First-principles data

crystal, space group, system, functional, remark, result
lanthanum bismuthide (LaBi), No. 123, -, SCAN, -, density of states within about 0.2 eV of the Fermi energy 0.387 states/eV per atom
TaGeW2Si2, Amm2, -, optB88-vdW, -, density of states within about 0.2 eV of the Fermi energy 0.543 states/eV per atom
AsC2V4Zn, No. 187, -, hybrid DFT (HSE06), -, density of states within about 0.2 eV of the Fermi energy 0.362 states/eV per atom; shear modulus (VRH average) 133.0 GPa; modulus of elasticity (Hill average) 323.0 GPa; C11 370.1 GPa; C12 95.43 GPa; C13 113.8 GPa
BaRh3Sn2, No. 191, under biaxial strain of -3% in the (11-20) plane, DFT (r2SCAN), doubtful, density of states within about 0.2 eV of the Fermi energy 0.287 states/eV per atom; E_strained − E_unstrained 29.89 meV atom⁻¹
Ca2O5Pd3, No. 65, pressure: 15 GPa, OFR2, doubtful, density of states within about 0.2 eV of the Fermi energy 0.458 states/eV per atom
LaMnSb2, No. 129, -, DFT (LDA), -, density of states within about 0.2 eV of the Fermi energy 1.014 states/eV per atom; highest spin moment of any atom 3.144 μB
CoNiP, No. 129, -, DFT-PBEsol, "doubtful: the average over energy may be far from the value at the Fermi level itself, and can even change the other way", density of states within about 0.2 eV of the Fermi energy 0.210 states/eV per atom
Al3CoTa2, No. 166, -, v2-sregTM, -, density of states within about 0.2 eV of the Fermi energy 0.789 states/eV per atom
Sr2MgPd4Sb3, P-4m2, +2.4% biaxial strain in the (100) plane, v2-sregTM, -, density of states within about 0.2 eV of the Fermi energy 0.438 states/eV per atom
HfN2VZr, No. 8, lattice parameters set to HfZrTiN2 values, DFT-PBEsol, -, density of states within about 0.2 eV of the Fermi energy 0.425 states/eV per atom
Ir5Ti, No. 216, -, DFT (r2SCAN), -, density of states within about 0.2 eV of the Fermi energy 1.344 states/eV per atom
Fe2GaLa, No. 194, -, hybrid DFT (HSE06), -, density of states within about 0.2 eV of the Fermi energy 0.650 states/eV per atom; spin polarization ratio near the Fermi energy -33.96 %; highest spin moment of any atom 2.659 μB